Computed values

InAlP$_2$:Sn (P-4m2, [Sn] = 6.8×10²⁰ cm⁻³, 6.25% of In sites), non-SOC calculation, ordered alloy host at its undoped r2SCAN lattice constants, periodic neutral impurity array
functional: r2SCAN meta-GGA
remark: not checked against measurements; its carriers are neither clearly free nor bound
tin character of the conduction band edge: 6.1 %
minority-minus-majority spin splitting of the conduction band minimum (CBM): 0.011 eV